Calculated properties

With SevenNet-0 (machine-learned potential), we obtain for the (110) surface of Sr2MgZn in Fm-3m (11.2 Å film) a surface energy σ of 0.23 J m⁻².
Calculations on the (001) facet of ZrNi4P2 in P4_2/mnm, #136 (8.9 Å thick film) with r²SCAN yield a surface energy σ of 2.13 J m⁻².
With r²SCAN+SOC, we obtain for Hf3Zn3N in Fd-3m, #227 (remark: doubtful: it includes the strain energy of another functional's geometry) a formation energy per atom of -0.79 eV/atom.
With r²SCAN, we obtain for Zn_Cu (site 1 of 2) in TiCu2 in P6_3/mmc, #194 (substituted fraction x = 1/24) an a of 4.861 angstrom, a c-axis length of 7.911 angstrom, a mean distance between the dopant and its 6 nearest neighbours of 2.449 angstrom and a relative change in volume per atom of 0.467 %.
Calculations on Hf_Sr (8-fold site) in β-Sr2SiO4 (substituted fraction x = 1/8) with HSE06 (remark: doubtful: differences from other cells or methods may come from unequal k-meshes, smearings or other settings) yield a max. atomic spin moment m_s of 1.089 μB.
With r²SCAN, we obtain for Y2FeAl5Ga in I4mm (remark: doubtful) an energy of mixing ΔE_mix (reference states: Y2FeGa6 and Y2FeAl6, both in space group Fm-3m) of -0.484 meV/atom and a ν (Hill average) of 0.322.
Calculations on the (10-10) facet of YRhIn in P-62m, #189 (12.8 Å thick film) with r²SCAN yield a work function Φ of 3.30 eV.
With HISS, we obtain for a neutral Ga vacancy in V6RhGa in Pm-3 (32-atom cell) a D(E) averaged from about 0.4 eV below to about 0.4 eV above E_F of 0.706 states/eV per atom.
With SCAN+rVV10, we obtain for ordered In0.25Ga0.75Se in Cm, #8 (remark: doubtful: it includes the strain energy of another functional's geometry) a formation energy per atom of -0.59 eV/atom.
With r²SCAN+SOC, we obtain for Cu_Pt in PtGaGe in F-43m, #216 (substituted fraction x = 1/8) a substitution energy E_sub of 1.49 eV.
With PBEsol, we obtain for V_Co⁰ in a sheet of CoCl3 (32-atom simulation cell) (remark: doubtful) an ionization potential of 6.65 eV.
With optPBE-vdW, we obtain for the (010) facet of Ti2N2S in Cmc2_1, #36 (8.9 Å thick film) a CBM depth below vacuum of 4.45 eV.
With HSE06, we obtain for V_C⁰ in TiCrAlC in P-6m2, #187 (32-atom simulation cell) a D(E) averaged from about 0.4 eV below to about 0.4 eV above E_F of 0.259 states/eV per atom, a spin polarization near E_F of -8.07 %, a net spin magnetisation per cell of 17.33 μB and a max. atomic spin moment m_s of 2.584 μB.
With PET-OMAD-S (machine-learned potential), we obtain for SrMg3SnN4 in Cm, #8 a formation energy per atom of -0.68 eV/atom.
Calculations on Ga2Al2NP3 in R3m with DSH yield a calculated maximum bandgap in the neighbourhood of the Fermi energy of 0.880 eV and a calculated E_LUMO − E_HOMO of 0.880 eV.
Calculations on the (100) facet of Ca3Ir2B in C2/c, #15 (9.0 Å thick film) with HSE06 yield a work function Φ of 3.10 eV.